Simulation summary

## Na2Li2PbSb2, (10-11) surface slab, around 8 Å in thickness, indices relative to the ordered structure's axes, outermost Li exchanged for Ag
HSE06 results
electron affinity: 3.43 eV